[r2SCAN] Hf3ZrNb2Al2 (space group Pmmm): share of the positive part of the expansion at 300 K that modes with a negative Grüneisen parameter cancel, by r2SCAN = 7 %, mean linear thermal expansion at 300 K in the full quasi-harmonic approximation by r2SCAN = 5.6 10⁻⁶/K, mismatch between 8 × 10⁻⁶/K and the mean linear thermal expansion from 300 to 1000 K by r2SCAN = 2.4 10⁻⁶/K
[r2SCAN] monoclinic YAgO2 (space group P21/c): share of the positive part of the expansion at 300 K that modes with a negative Grüneisen parameter cancel, by r2SCAN = 13 %, mean linear thermal expansion at 300 K in the full quasi-harmonic approximation by r2SCAN = 6.6 10⁻⁶/K
[r2SCAN] hexagonal Cu3Sn (space group P63/mmc): share of the positive part of the expansion at 300 K that modes with a negative Grüneisen parameter cancel, by r2SCAN = 0.00 %, mean linear thermal expansion at 300 K in the full quasi-harmonic approximation by r2SCAN = 22.2 10⁻⁶/K; vs experimental value: Cu3Sn (phase not stated): linear thermal expansion coefficient 19 10⁻⁶/K (298 K)
[r2SCAN] Ca4LuO(BO3)3 (space group Cm): share of the positive part of the expansion at 300 K that modes with a negative Grüneisen parameter cancel, by r2SCAN = 3 %, mean linear thermal expansion at 300 K in the full quasi-harmonic approximation by r2SCAN = 8.6 10⁻⁶/K, mismatch between 17 × 10⁻⁶/K and the mean linear thermal expansion at 300 K by r2SCAN = 8.7 10⁻⁶/K
[r2SCAN] monoclinic Nd2CoGe2 (space group C2/m): share of the positive part of the expansion at 300 K that modes with a negative Grüneisen parameter cancel, by r2SCAN = 0.00 %, mean linear thermal expansion at 300 K in the full quasi-harmonic approximation by r2SCAN = 11.2 10⁻⁶/K, product of Young's modulus and the square of r2SCAN's mean linear expansion at 300 K = 13.1 J/(m³ K²)
[r2SCAN] orthorhombic CaPdO3 (space group Cmcm): share of the positive part of the expansion at 300 K that modes with a negative Grüneisen parameter cancel, by r2SCAN = 0.00 %, mean linear thermal expansion at 300 K in the full quasi-harmonic approximation by r2SCAN = 8.5 10⁻⁶/K
[r2SCAN] KNa4Ca4(AsO4)4F (space group P1): share of the positive part of the expansion at 300 K that modes with a negative Grüneisen parameter cancel, by r2SCAN = 1 %, mean linear thermal expansion at 300 K in the full quasi-harmonic approximation by r2SCAN = 19.2 10⁻⁶/K, mismatch between 17 × 10⁻⁶/K and the mean linear thermal expansion at 300 K by r2SCAN = 0.3 10⁻⁶/K
[r2SCAN] Pr2TaNbO8 (space group C2): share of the positive part of the expansion at 300 K that modes with a negative Grüneisen parameter cancel, by r2SCAN = 0.00 %
[r2SCAN+rVV10] cubic NaLi11P4 (space group Pm-3m): share of the positive part of the expansion at 300 K that modes with a negative Grüneisen parameter cancel, by r2SCAN = 0.00 %, product of Young's modulus and the square of r2SCAN's mean linear expansion at 300 K with dispersion forces = 140.3 J/(m³ K²)
[r2SCAN] HfGeO4 (space group I41/amd): share of the positive part of the expansion at 300 K that modes with a negative Grüneisen parameter cancel, by r2SCAN = 20 %, mean linear thermal expansion at 300 K in the full quasi-harmonic approximation by r2SCAN = 2.8 10⁻⁶/K
[r2SCAN] orthorhombic RbNaMgCl4 (space group Pnma): share of the positive part of the expansion at 300 K that modes with a negative Grüneisen parameter cancel, by r2SCAN = 3 %
[r2SCAN] monoclinic TbNbO4 (space group P2/c): share of the positive part of the expansion at 300 K that modes with a negative Grüneisen parameter cancel, by r2SCAN = 0.00 %, mean linear thermal expansion at 300 K in the full quasi-harmonic approximation by r2SCAN = 7.4 10⁻⁶/K, highest thermal expansion in any direction at 300 K by r2SCAN = 12.1 10⁻⁶/K, lowest thermal expansion in any direction at 300 K by r2SCAN = 0.3 10⁻⁶/K, thermal expansion along the least expanding axis at 300 K by r2SCAN = 0.3 10⁻⁶/K, spread of the thermal expansion among the three axes at 300 K by r2SCAN = 11.9 10⁻⁶/K